Calculated properties

TaW3S4Se4 in Cm, #8, Cl incorporated on the Se sublattice (site 4 of 4), 1 out of 8 by r2SCAN+D3(BJ) -> electronic density of states near the Fermi level (within about 0.4 eV) 0.169 states/eV per atom
VPt3S2Se6 in Pm, #6 by rVV10 -> calculated E_g 0.00 eV
beta-KP2BiSe6 by B3PW91 -> calculated width of the largest electronic gap close to E_F 3.044 eV, calculated occupied-unoccupied gap 3.044 eV
Sc3Pt2Ga3 in P-62m, (10-10) surface, 18.3 Å film by MACE-MPA-0 (machine-learned potential) -> γ_surf 1.42 J/m^2
AgZn2Ga(11-20) surface in R3m, #160, 5.8 Å slab by r²SCAN -> electronic density of states near the Fermi level (within about 0.2 eV) 0.255 states/eV per atom
Hf2TaS4Se2 in P3m1, neutral S vacancy (site 2 of 4), 36-atom cell, from the pure elements by r²SCAN (remark: doubtful: it includes the strain energy of another functional's geometry) -> energy of formation 2.70 eV
Sn2ZnO3 in Pmmn, #59 by DFT-LDA -> E_form -1.30 eV per atom
USeO5 in P2_1/m, #11, P incorporated on the O sublattice (site 1 of 3), 1 out of 20 by LDA+U -> total spin magnetic moment of the cell 1 Bohr magnetons, largest local magnetic moment (spin contribution) 0.314 Bohr magnetons
Ir4Ga3Al in P4/mmm, #123 by r²SCAN -> lattice parameter a 2.984 Å, c-axis lattice parameter 12.36 Å
KSrBi(10-10) surface in P6_3/mmc, #194, 5.1 Å slab by HSE (remark: doubtful: it includes the strain energy of another functional's geometry) -> γ_surf 0.76 J/m^2
NbW3S6Se2 in Imm2, V substituting for W (next to 6 S), 1 in 6 by HSE06+D3(BJ) -> electronic density of states near the Fermi level (within about 0.4 eV) 0.239 states/eV per atom
Rh3In in I4/mmm, (100) surface, 7.9 Å film by HSE -> vacuum work function 4.78 eV
Al2MnWO8 in Cmmm, #65, Cd incorporated on the Al sublattice, 1 out of 4 by DFT-LDA (remark: doubtful: it includes the strain energy of another functional's geometry) -> substitution energy 6.78 eV
TiPt2Al4(10-11) surface in R-3m, #166, 10.9 Å slab by PBEsol+SOC -> vacuum work function 4.56 eV
Cr2Al3(110) surface in P4_132, #213, 9.1 Å slab by HSE -> calculated E_g 0.00 eV
ZrTi5C6 in C2/m, N substituting for C (site 1 of 2), 1 in 18 by r²SCAN -> electronic density of states near the Fermi level (within about 0.4 eV) 0.149 states/eV per atom
Ta3Nb3Co7 in R3m, #160, W incorporated on the Ta sublattice (16-fold site), 1 out of 12 by r2SCAN-L -> electronic density of states near the Fermi level (within about 0.4 eV) 1.218 states/eV per atom
La2PdZn4Ga3 in P-4m2, #115, neutral Ga antisite on the La site, periodic cell with 30 atoms by OFR2 -> electronic density of states near the Fermi level (within about 0.4 eV) 0.448 states/eV per atom
HfGeSi2O8 in Immm, #71, neutral Si monovacancy, periodic cell with 48 atoms by r2SCAN+rVV10 (remark: doubtful: the moment doesn't fit the electron count, so bands are partly filled on this k-mesh) -> total spin magnetic moment of the cell 2.912 Bohr magnetons, largest local magnetic moment (spin contribution) 0.596 Bohr magnetons
SnTeS4 in Pmn21, sheet, 1 layer by TPSS -> electron affinity (EA) 5.06 eV
Ba3SnN in P63/mmc by GGA-PBEsol -> calculated E_g 0.00 eV
Sc8Ge3BiTe4 in R-3m, #166, neutral Te monovacancy (site 2 of 2), periodic cell with 32 atoms by HSE -> electronic density of states near the Fermi level (within about 0.4 eV) 0.286 states/eV per atom
Zr2CrTiMn2 in Cmcm, #63 by PET-OMat-S (machine-learned potential) -> Voigt–Reuss–Hill shear modulus 34.91 GPa, Hill Young's modulus E_H 96.00 GPa, max. Γ phonon freq. (computed cell) 326.2 cm^-1, Voigt-Reuss-Hill Poisson ratio ν_VRH 0.375, isotropic aggregate V_P 5.001 km/s, v_t (polycrystal) 2.236 km/s
tetragonal strontium titanate in I4/mcm, #140, Zr incorporated on the Sr sublattice, 1 out of 8 by HSE (remark: doubtful: it includes the strain energy of another functional's geometry) -> substitution energy 3.02 eV